crystal & symmetry & functional & result \\
\hline
Ca2 La1 Rh1 Sr1 & P4/mmm & DFT (PBEsol) & lowest optical phonon at the zone centre (negative if imaginary) 52.08 cm⁻¹ \\
Mg2Zn3Te5 & I-4m2 & DFT (PBEsol) & lowest optical phonon at the zone centre (negative if imaginary) 31.47 cm⁻¹; mean electronic relative permittivity 7.514; long-wavelength refractive index (mean over directions) 2.741; birefringence (extraordinary less ordinary index) -0.039 \\